formula  space group  functional  result
Sr6Bi3O2  I4/mmm  r2SCAN+rVV10  interband ε2 (0.5 eV) 19; interband ε2 (0.75 eV) 7.5; interband ε2 (1 eV) 2.1; interband ε2 (1.25 eV) 0.67; interband ε2 (1.5 eV) 0.36; interband ε2 (2 eV) 0.25
Li6LaPd2  P4/mmm  r2SCAN meta-GGA  interband ε2 (0.5 eV) 78; interband ε2 (0.75 eV) 43; interband ε2 (1 eV) 30; interband ε2 (1.25 eV) 14; interband ε2 (1.5 eV) 8.5; interband ε2 (2 eV) 5.7
Au-Zn compound Au5Zn3  Cmmm, orthorhombic  r2SCAN meta-GGA  interband ε2 (3 eV) 8.1; interband ε2 (5 eV) 4.4
Zr2Co2Ir2ZnIn  P-4m2, tetragonal  r2SCAN meta-GGA  interband ε2 (0.5 eV) 34; interband ε2 (0.75 eV) 37; interband ε2 (1 eV) 22; interband ε2 (1.25 eV) 16; interband ε2 (1.5 eV) 16; interband ε2 (2 eV) 17
La-Pd-Zn-Ga compound La2Pd3ZnGa4  P-4m2, tetragonal  r2SCAN meta-GGA  interband ε2 (3 eV) 6.8; interband ε2 (5 eV) 6.8
barium strontium niobium oxide (BaSr3Nb4O12)  P4/mmm, tetragonal  r2SCAN meta-GGA  interband ε2 (0.5 eV) 1.3; interband ε2 (0.75 eV) 0.37; interband ε2 (1 eV) 0.15; interband ε2 (1.25 eV) 0.07; interband ε2 (1.5 eV) 0.03; interband ε2 (2 eV) 0.01
Sc-Au-Zn compound Sc3Au4Zn2  C2/m, monoclinic  r2SCAN meta-GGA  interband ε2 (3 eV) 11; interband ε2 (5 eV) 8.3
Ni5Zn4Al  P4/mmm  r2SCAN meta-GGA  interband ε2 (3 eV) 6.7; interband ε2 (5 eV) 7.9
La-Pd-Ga compound La4PdGa  C2/c, monoclinic  r2SCAN meta-GGA  interband ε2 (3 eV) 9.0; interband ε2 (5 eV) 6.1
Zr3C2Sb  P63/mmc  r2SCAN meta-GGA  interband ε2 (0.5 eV) 60; interband ε2 (0.75 eV) 41; interband ε2 (1 eV) 31; interband ε2 (1.25 eV) 25; interband ε2 (1.5 eV) 22; interband ε2 (2 eV) 16
iron monoaluminide  Imma, orthorhombic  r2SCAN meta-GGA  interband ε2 (0.5 eV) 51; interband ε2 (0.75 eV) 42; interband ε2 (1 eV) 43; interband ε2 (1.25 eV) 31; interband ε2 (1.5 eV) 23; interband ε2 (2 eV) 15
Sc-Mg-Zn compound Sc3MgZn4  I4/mmm, tetragonal  r2SCAN meta-GGA  interband ε2 (3 eV) 13; interband ε2 (5 eV) 8.4
Hf-Co-Zn compound Hf3Co4Zn  R-3m, rhombohedral  r2SCAN meta-GGA  interband ε2 (3 eV) 17; interband ε2 (5 eV) 12
Y-Cu-Al compound YCu11Al  C2/m, monoclinic  r2SCAN meta-GGA  interband ε2 (3 eV) 10; interband ε2 (5 eV) 4.9
Rh-Pd-In compound Rh2PdIn3  P-3m1, trigonal  r2SCAN meta-GGA  interband ε2 (0.5 eV) 85; interband ε2 (0.75 eV) 23; interband ε2 (1 eV) 12; interband ε2 (1.25 eV) 9.7; interband ε2 (1.5 eV) 9.1; interband ε2 (2 eV) 11
Ca-Pd-Pt compound CaPdPt2  R-3m, rhombohedral  r2SCAN meta-GGA  interband ε2 (3 eV) 9.5; interband ε2 (5 eV) 5.0
NiIrGa2  P4/mmm  r2SCAN meta-GGA  interband ε2 (3 eV) 12; interband ε2 (5 eV) 8.0
CaPtAl  Pnma  r2SCAN meta-GGA  interband ε2 (3 eV) 11; interband ε2 (5 eV) 5.1
HfZr2Ni4Ge4  Immm  r2SCAN meta-GGA  interband ε2 (3 eV) 14; interband ε2 (5 eV) 12
holmium nickel germanide (HoNiGe3)  Cmmm, orthorhombic  r2SCAN meta-GGA  interband ε2 (3 eV) 15; interband ε2 (5 eV) 11
Co-Ni compound CoNi3  I4/mmm, tetragonal  r2SCAN meta-GGA  interband ε2 (3 eV) 13; interband ε2 (5 eV) 3.8
SrPd2SbAs  P4/nmm  r2SCAN meta-GGA  interband ε2 (0.5 eV) 71; interband ε2 (0.75 eV) 53; interband ε2 (1 eV) 34; interband ε2 (1.25 eV) 30; interband ε2 (1.5 eV) 16; interband ε2 (2 eV) 7.9
nickel telluride (Ni3Te2)  R32, rhombohedral  r2SCAN meta-GGA  interband ε2 (3 eV) 6.4; interband ε2 (5 eV) 7.4
La2Rh4GeSi3  P-4m2, tetragonal  r2SCAN meta-GGA  interband ε2 (3 eV) 11; interband ε2 (5 eV) 9.1
La-Y-Bi compound La2YBi3  P-3m1, trigonal  r2SCAN+rVV10  interband ε2 (0.5 eV) 1.1; interband ε2 (0.75 eV) 7.9; interband ε2 (1 eV) 13; interband ε2 (1.25 eV) 15; interband ε2 (1.5 eV) 12; interband ε2 (2 eV) 11
Ac3Al4Sn2  C2/m  r2SCAN meta-GGA  interband ε2 (3 eV) 16; interband ε2 (5 eV) 6.4
barium titanium ruthenium phosphide (BaTiRuP2)  I-4m2, tetragonal  r2SCAN meta-GGA  interband ε2 (3 eV) 11; interband ε2 (5 eV) 8.7
SrGeP  P4/nmm, tetragonal  r2SCAN+rVV10  interband ε2 (0.5 eV) 0.80; interband ε2 (0.75 eV) 0.27; interband ε2 (1 eV) 1.2; interband ε2 (1.25 eV) 1.5; interband ε2 (1.5 eV) 2.3; interband ε2 (2 eV) 10
Ba-Pt-Bi compound BaPtBi  Imma, orthorhombic  r2SCAN+rVV10  interband ε2 (0.5 eV) 17; interband ε2 (0.75 eV) 15; interband ε2 (1 eV) 16; interband ε2 (1.25 eV) 15; interband ε2 (1.5 eV) 9.7; interband ε2 (2 eV) 11
lithium barium germanide (LiBaGe2)  Pnma, orthorhombic  r2SCAN meta-GGA  interband ε2 (3 eV) 13; interband ε2 (5 eV) 7.6
La6In5Bi  Immm  r2SCAN meta-GGA  interband ε2 (3 eV) 11; interband ε2 (5 eV) 7.3
Hf-Pd-Pt compound HfPdPt2  P4/mmm, tetragonal  r2SCAN meta-GGA  interband ε2 (0.5 eV) 0.10; interband ε2 (0.75 eV) 1.6; interband ε2 (1 eV) 3.6; interband ε2 (1.25 eV) 11; interband ε2 (1.5 eV) 18; interband ε2 (2 eV) 40